| Formula | Space group | Case | Functional | Remark | Result | experiment |
|---|---|---|---|---|---|---|
| PtCuAl2 | P2_1, monoclinic | - | DFT-PBEsol | - | cell volume per atom 13.9 Å3/atom | - |
| Sb2Se2Te | R3m | +2% biaxial strain in the (0001) plane, other dimensions held | PET-MAD-S 1.6+D3(BJ) (machine-learned potential) | - | elastic strain energy 6.634 meV atom⁻¹; ⟨σ_∥⟩ (tension positive) 1.780 GPa | - |
| tin dioxide | P3_221, trigonal | - | DFT-HSE06 | - | calculated direct gap E_g,dir 3.353 eV | SnO2 (P42/mnm): band gap = 3.5 eV (n-type electrode) |
| dimanganese antimonide | P4/nmm, tetragonal | [001], [110] shear strain component = +4.5% | DFT-PBEsol | not the ground state; doubtful | spin polarization near E_F -14.85 % | - |
| HoCoCd2Ga3 | P-4m2, tetragonal | (001) plane strained biaxially by +3%, remaining dimensions unchanged | DFT-PBE | - | mean nearest-neighbour distance 2.769 Å; smallest first-neighbour distance of cadmium 2.665 Å; longest Cd–X distance (X = first-shell neighbor) 3.180 Å | - |
| Ba3GeSe4 | P4/mmm | - | DFT-r2SCAN | - | formation enthalpy -1.70 eV/atom | - |
| CoMn2SnO6 | R3, rhombohedral | - | r2SCAN+rVV10 | doubtful: it includes the strain energy of another functional's geometry | formation enthalpy -1.80 eV/atom | - |
| Zr3ScN | Cmcm, orthorhombic | - | PET-OMat-S (machine-learned potential) | - | cell volume per atom 19.3 Å3/atom | - |
| Cs2CdPbI6 | Fm-3m, cubic | - | DFT-PBEsol | - | cell volume per atom 44.6 Å3/atom | - |
| In2Ga6Te3Se5 | P3m1, trigonal | at 1 GPa | r2SCAN+D3(BJ) | - | lattice parameter a 3.918 Å; unit cell dimension c 32.52 Å; theoretical density 5.475 g/cm³; mean nearest-neighbour distance 2.520 Å; smallest first-neighbour distance of selenium 2.503 Å; longest Se–X distance (X = first-shell neighbor) 2.618 Å | - |
| PdCd | P-6m2, hexagonal | - | DFT-PBE | - | theoretical density 10.17 g/cm³; mean nearest-neighbour distance 2.841 Å; lattice parameter a 3.039 Å; unit cell dimension c 4.468 Å; mean Pd-site bond distance (CN = 12) 2.940 Å | - |
| K5NaSe3 | P-62m, hexagonal | - | HSE06@PBE | - | calculated direct gap E_g,dir 1.980 eV | - |
| KSbHf2O6 | I-42m, tetragonal | - | DFT-PBEsol | - | theoretical density 7.803 g/cm³; mean nearest-neighbour distance 2.162 Å; lattice parameter a 5.621 Å; unit cell dimension c 8.269 Å; mean K-site bond distance (CN = 8) 2.772 Å | - |
| Hg4Zn4S5Se3 | Cm | +3% uniaxial strain along [100] | DFT-PBEsol | - | cell volume per atom 23.6 Å3/atom | - |
| V2MnB2 | Pnnm, orthorhombic | - | DFT-PBE | - | cell volume per atom 9.4 Å3/atom | - |
| hafnium silicate | Pmma, orthorhombic | - | DFT-HSE06 | - | calculated direct gap E_g,dir 5.826 eV | - |
| W2GeSi3 | Amm2 | -1.5% biaxial strain in the (100) plane | PET-OMAD-S (machine-learned potential) | - | elastic strain energy 10.66 meV atom⁻¹; ⟨σ_∥⟩ (tension positive) -8.599 GPa | - |
| Fe4Ta4Si7 | I4/mmm, tetragonal | - | DFT-PBE | - | net magnetization 0.00 Bohr magnetons per atom | - |
| TaPtTe4 | P2/m, monoclinic | - | rev-vdW-DF2 | - | formation enthalpy -0.18 eV/atom | - |
| ordered AlP0.5Sb0.5 | R3m, rhombohedral | - | DFT-PBEsol | - | formation enthalpy -0.26 eV/atom | - |
| Hf4ZrN5 | Immm | - | r2SCAN+rVV10 | - | calculated energy gap 0.00 eV | - |
| ZrSnS4 | P2/m | at 0.5 GPa | DFT (LDA) | - | cell volume per atom 21.2 Å3/atom | - |
| Ti2Si3C5 | R3m, rhombohedral | - | SCAN | doubtful | conduction-band effective mass 0.97 m0 | - |
| MnRu4 | R-3m | on the lattice of MnFe4 | LDA (VWN) | - | calculated energy gap 0.00 eV | - |